[r²SCAN] CsCl-type ZnLa: magnetic moment per atom = 0.00 μ_B/atom
[r²SCAN] Si2O3S2 in C2/c: magnetic moment per atom = 0.00 μ_B/atom
[r²SCAN+rVV10] SnLa₂RaOS in P4/nmm: magnetic moment per atom = 0.00 μ_B/atom
[r²SCAN+rVV10] Ca7AgCu6O12Cl4 in Amm2: magnetic moment per atom = 0.00 μ_B/atom
[r²SCAN] ordered BeSe₀.₅S₀.₅ in I-42d: magnetic moment per atom = 0.00 μ_B/atom
[HSE] MgSiP₂ in Pna2₁: magnetic moment per atom = 0.00 μ_B/atom
[r²SCAN] Hf5PdGe2 in Cmcm: magnetic moment per atom = 0.00 μ_B/atom
[r²SCAN] Al₃LiNa₆Ge₂O₁₂ in Pc: magnetic moment per atom = 0.00 μ_B/atom
[r²SCAN] CdAg₂GeSe₂S₂ in Fmm2: magnetic moment per atom = 0.00 μ_B/atom
[r²SCAN] Ni3InAs in P-6m2 (remark: the magnetic order is undecided): magnetic moment per atom = 0.00 μ_B/atom
[r²SCAN] Y₃AsSe₃ in I4₁32: magnetic moment per atom = 0.00 μ_B/atom
[r²SCAN] BeCd₃S₄ in I-42m: magnetic moment per atom = 0.00 μ_B/atom
[vdW-DF3-opt2] LaPI in C2/m: magnetic moment per atom = 0.00 μ_B/atom
[r²SCAN+rVV10] CuCoTe2 in P-3m1: magnetic moment per atom = 0.00 μ_B/atom
[r²SCAN] Al₂Ni₆Co₁₄YB₆ in R3m: magnetic moment per atom = 0.73 μ_B/atom
[r²SCAN] GaCuLa₄As₂F₂ in P-6m2: magnetic moment per atom = 0.00 μ_B/atom